When a molybdenum atom occupying a cobalt lattice site (Mo_Co) in orthorhombic CoNiSi (space group Pnma) (on 1 of 8 sublattice sites) is calculated with HSE06 (remark: doubtful: it includes the strain energy of another functional's geometry), the substitution energy is 0.4 eV.

When a germanium atom occupying an indium lattice site (Ge_In) (next to 3 As and 1 Sb) in trigonal ordered In0.25Al0.75As0.125Sb0.875 (space group P3m1) (on 1 of 6 sublattice sites) is calculated with r2SCAN, the substitution energy is 1.6 eV.

We ran AM05 on an yttrium atom occupying a magnesium lattice site (Y_Mg) in chalcopyrite MgSiAs2 (space group I-42d) (on 1 of 16 sublattice sites) (remark: doubtful: it includes the strain energy of another functional's geometry) and found that its substitution energy is 0.4 eV.

When a platinum atom occupying a palladium lattice site (Pt_Pd) in pyrite-type PdN2 (space group Pa-3) (on 1 of 16 sublattice sites) is calculated with r2SCAN+D3(BJ)+SOC (remark: doubtful), the substitution energy is 0.5 eV.

We ran MS1 on a cobalt atom occupying a copper lattice site (Co_Cu) in delafossite CuAlO2 (space group R-3m) (on 1 of 16 sublattice sites) (remark: doubtful: it includes the strain energy of another functional's geometry) and found that its substitution energy is 0.1 eV.

We ran HSE06 on a palladium atom occupying a gold lattice site (Pd_Au) in tetragonal WPt6Au (space group P4/mmm) (on 1 of 4 sublattice sites) and found that its substitution energy is -0.2 eV.

When a nitrogen atom occupying an oxygen lattice site (N_O) (site 2 of 3) in orthorhombic Y4S3O4 (space group Amm2) (on 1 of 12 sublattice sites) is calculated with HSE06 (remark: doubtful: it includes the strain energy of another functional's geometry), the substitution energy is 6.2 eV.

When Zr substituting for Nb in 1T-NbTe2 (space group P-3m1) (1 in 9) is calculated with LDA (remark: doubtful: it includes the strain energy of another functional's geometry), the substitution energy is -1.3 eV.

We ran MACE-MPA-0 (machine-learned potential) on a rhenium atom occupying a gallium lattice site (Re_Ga) in zincblende GaAs (space group F-43m) (on 1 of 16 sublattice sites) and found that its substitution energy is 2.7 eV.

We ran HSE06 on a calcium atom occupying a strontium lattice site (Ca_Sr) in cubic perovskite SrSiO3 (on 1 of 8 sublattice sites) and found that its substitution energy is -0.4 eV.

When Hg substituting for Cu (site 1 of 2) in Cu3AsS4 (space group Pmn21) (1 in 12) is calculated with PBEsol, the substitution energy is 0.9 eV.

We ran r2SCAN+SOC on Hf substituting for Ti (site 1 of 2) in Ti4Ag3 (space group I4/mmm) (1 in 20) (remark: doubtful: it includes the strain energy of another functional's geometry) and found that its substitution energy is 0.1 eV.

We ran AM05 on an aluminum atom occupying a zinc lattice site (Al_Zn) (site 6 of 6) in trigonal ZnO (space group P3m1) (on 1 of 18 sublattice sites) (remark: doubtful: it includes the strain energy of another functional's geometry) and found that its substitution energy is -2.3 eV.

We ran PET-OMat-S (machine-learned potential) on In substituting for Bi (9-fold site) in La7Bi3N2 (space group I4/mmm) (1 in 6) and found that its substitution energy is 0.9 eV.

We ran HSE06 on Ga substituting for Al in MgLa3Al2 (space group P4/mmm) (1 in 8) (remark: doubtful: it includes the strain energy of another functional's geometry) and found that its substitution energy is -0.4 eV.

We ran PBEsol on a tantalum atom occupying a zirconium lattice site (Ta_Zr) in C15 ZrMo2 (space group Fd-3m) (on 1 of 8 sublattice sites) and found that its substitution energy is 0.5 eV.

When a palladium atom occupying a platinum lattice site (Pd_Pt) in orthorhombic MnCo3PtNi3 (space group Pmm2) (on 1 of 4 sublattice sites) is calculated with PBEsol, the substitution energy is 0.4 eV.

We ran r2SCAN+rVV10 on a tungsten atom occupying a manganese lattice site (W_Mn) in orthorhombic MnAl6 (on 1 of 4 sublattice sites) and found that its substitution energy is 0.8 eV.

When Au substituting for Pb (site 1 of 6) in Pb6SSe3Te2 (space group Pmm2) (1 in 24) is calculated with PBEsol (remark: doubtful), the substitution energy is 1.6 eV.

When Ta substituting for Sc in ScTiNi (space group Pnma) (1 in 8) is calculated with vdW-DF-cx (remark: doubtful: it includes the strain energy of another functional's geometry), the substitution energy is 0.8 eV.

When a copper atom occupying a ruthenium lattice site (Cu_Ru) in tetragonal MoRu4Al3 (space group I4/mmm) (on 1 of 16 sublattice sites) is calculated with r2SCAN (remark: doubtful), the substitution energy is 0.9 eV.

We ran r2SCAN on a lead atom occupying a bismuth lattice site (Pb_Bi) in cubic Ba2SnBiO6 (space group Fm-3m) (on 1 of 4 sublattice sites) and found that its substitution energy is 0.1 eV.

We ran r2SCAN on a germanium atom occupying an arsenic lattice site (Ge_As) (7-fold site) in orthorhombic CaAs2 (space group Pnma) (on 1 of 16 sublattice sites) and found that its substitution energy is 0.7 eV.

We ran PBEsol on a gallium atom occupying an indium lattice site (Ga_In) (site 1 of 2) in trigonal InBP2 (space group P3m1) (on 1 of 8 sublattice sites) and found that its substitution energy is -1.1 eV.

When a palladium atom occupying a cobalt lattice site (Pd_Co) (next to 1 Fe, 4 Sb and 3 Sc) in orthorhombic ScFeCo2Sb2 (space group Pmn21) (on 1 of 8 sublattice sites) is calculated with PBEsol, the substitution energy is -0.5 eV.

We ran HSE06 on Se substituting for Cd in chalcopyrite CdSiAs2 (space group I-42d) (1 in 10) and found that its substitution energy is 2.1 eV.

When a zinc atom occupying an aluminum lattice site (Zn_Al) (site 2 of 5) in tetragonal RuPtNi3Al5 (space group P4mm) (on 1 of 20 sublattice sites) is calculated with PBEsol, the substitution energy is 0.8 eV.

When Si substituting for Al in Fe2CoAl (space group F-43m) (1 in 8) is calculated with SevenNet-l3i5 (machine-learned potential), the substitution energy is -0.4 eV.

We ran r2SCAN on Zr substituting for Y in YCu3Al2 (space group Cmcm) (1 in 4) and found that its substitution energy is 0.8 eV.

When a cadmium atom occupying a niobium lattice site (Cd_Nb) in hexagonal NbAu2 (space group P6/mmm) (on 1 of 9 sublattice sites) is calculated with PET-OMat-S (machine-learned potential), the substitution energy is 1.0 eV.

We ran PBEsol on Pt substituting for Ga in Heusler Co2MnGa (space group Fm-3m) (1 in 8) and found that its substitution energy is 1.4 eV.

We ran r2SCAN on a tin atom occupying a phosphorus lattice site (Sn_P) (site 1 of 5) in orthorhombic ordered In0.375Ga0.625P (space group Amm2) (on 1 of 16 sublattice sites) (remark: doubtful) and found that its substitution energy is 2.0 eV.